First-principles data

When LaBiFe2O6 [R3] (spins ferromagnetic) is calculated with r²SCAN, the magnetization M is 1.00 μB per atom.
When cubic Pd2CoFe [Fm-3m] is calculated with GGA-PBE, the magnetization M is 1.42 μB per atom.